- C10H8MnO6 in C2/c: r2SCAN+rVV10 formation energy -0.54 eV/atom
- Ir6MnV in P-6m2: r2SCAN meta-GGA formation energy -0.38 eV/atom
- Y3Si5ON9 in Pbcm: r2SCAN meta-GGA formation energy -1.76 eV/atom
- Mo3V4Nb2 in C2/m: r2SCAN meta-GGA formation energy -0.05 eV/atom
- BaAuBi in P-6m2: r2SCAN+rVV10 formation energy -0.89 eV/atom
- AlRb3Se3 in C2/m: r2SCAN+rVV10 formation energy -1.39 eV/atom
- C14H22O4 in P-1: r2SCAN+rVV10 formation energy -0.26 eV/atom
- Ca3GaGe2 in Pnma: r2SCAN meta-GGA formation energy -0.66 eV/atom
- GaZn2AuBa in I4mm: r2SCAN meta-GGA formation energy -0.46 eV/atom
- Pt3NiV in C2/c: r2SCAN meta-GGA formation energy -0.39 eV/atom
- Ag3AuSeS in I213: r2SCAN meta-GGA formation energy -0.14 eV/atom
- AgCmS2 in P2_1/c: r2SCAN meta-GGA formation energy -1.46 eV/atom